DFT results

## Zn_Al substitutional defect at the Σ5 (310)[001] symmetric tilt GB in CuAl2 (θ), most stable site, one solute atom per 0.91 nm²
r2SCAN results
shortest Zn-Cu distance from the solute: 2.37 Å
shortest Zn-Al distance from the solute: 2.64 Å
Bader charge on the Zn solute atom: -0.31 e
Zn solute Voronoi volume: 13.4 Å^3

## bare Ni(111) surface, ordered monolayer of the phosphonic acid C2H7O3P (R-PO(OH)2 → RPO3H* + ½ H2, R = ethyl), 4.81 molecules per nm², 1 per cell
r2SCAN+rVV10 on rev-vdW-DF2 geometries results
remark: not checked against measurements
grafting energy per molecule from the vapour onto the ungrafted surface (favourable when negative): -1.99 eV
work function of the bare surface: 5.02 eV

## a Ga vacancy near the interface of Al2SiO5 on GaN(0001), 6.1 Å into the GaN from interface 1, the Ga face, (0001), of GaN against Al2SiO5, at a site bonded to 4 N
r2SCAN results
remark: one site in one model; one charge is only metastable; the defect moves or rebonds away from this site; not converged with the cell's size; an unsure charge correction; the same calculation in HSE06 missed its lab check
energy of the +4/+3 transition level relative to the valence-band edge of GaN: -0.27 eV

## clean (110)-oriented InP surface, F atom (in F5W; bonded to W; F-W 1.88 Å) of the adsorbed product of the step WF6 → WF5* + F*, coverage 0.68 per nm²
r2SCAN ΔSCF on r2SCAN+rVV10 geometries results
remark: its lab check passed, but had no case like this; the product may have lower forms; less sure, as electrons probably drifted into a level that the hole pulls down
binding energy Eb of the fluorine 1s level with respect to the vacuum level of the surface without adsorbates (calibrated to one measured line): 689.24 eV

## surface reaction HCOOH* → HCO* + OH* on Ru(10-15) precovered with 1.8 (EtCp)/nm², 1.69 nm² cell
optB88-vdW//rev-vdW-DF2 results
remark: not checked against measurements; an adsorbed state may be short-lived
energy change of the surface reaction, each species adsorbed on its own: -0.81 eV

## am-HfO2 with a surface OH concentration of 6.7 per nm², Hf atom (in C7H12HfNO; bonded to N, O and 5 C, and to 2 O of the surface) of the adsorbed product of the step O-Hf(C5H5)(NMe2)2* + H2O → O-Hf(C5H5)(NMe2)(OH)* + HNMe2 (earlier: HfCp(NMe2)3 binds at O-H and loses NMe2 as HNMe2), coverage 0.84 per nm²
r2SCAN+rVV10 results
remark: one small patch, and a learned potential made the glass; the product may have lower forms
vertical distance above the highest heavy atom of the adsorbate-free surface: 0.4 Å

## hexagonal WC [P-6m2], unsupported (0001) film with a thickness of 0.71 nm, made, 5 atomic layers, both faces W-terminated, with 6.8 O atoms/nm² adsorbed in an ordered layer on the top face, 300 K, current along [11-20]
RPBE on rescaled r2SCAN geometries results
remark: not checked against measurements
ballistic-limit G/W: 4.12 G₀/nm
area-specific ballistic conductance G_bal/A: 0.447 ×10¹⁵ S/m²
ballistic G/A as a fraction of the bulk value: 1.62
conductivity ratio σ/σ_bulk assuming equal, constant relaxation times: 1.49
ballistic conductance ratio G/G_clean (same crystallographic direction): 0.790

## 4H-SiC [P6_3mc], (O_C + V_C) complex, on the hexagonal site of C and the quasi-cubic site of C, net spin 1 μB at charge +3 and 0 μB at charge +2
HISS results
remark: one charge is never the lowest (negative U); the pair isn't bound at some charges
mass-weighted lattice relaxation ΔQ between the +3 and +2 charge states: 1.41 amu^½ Å
maximum atomic displacement between charge states +3 and +2: 0.15 Å